Simulation summary

r²SCAN run on LiSiBO4 (space group Pc) finished: heat of formation = -2.77 eV/atom
r²SCAN run on HfTa2N4H2 (space group P-3m1, #164) finished: heat of formation = -1.14 eV/atom
r²SCAN run on BaTa3Zn5 (space group Pmma, #51) finished: heat of formation = -0.10 eV/atom
r²SCAN+rVV10 run on BiAsS3 (space group P2_1/c, #14) finished: heat of formation = -0.31 eV/atom
r²SCAN run on Al4GeC2 (space group R-3m, #166) finished: heat of formation = -0.04 eV/atom
r²SCAN+D4 run on Cu2WS7 (space group Cm, #8) finished: heat of formation = -0.35 eV/atom
r²SCAN+rVV10 run on TiMnAuP (space group Pm) finished: heat of formation = -0.79 eV/atom
r²SCAN run on ZrOS (space group P-62m, #189) finished: heat of formation = -2.41 eV/atom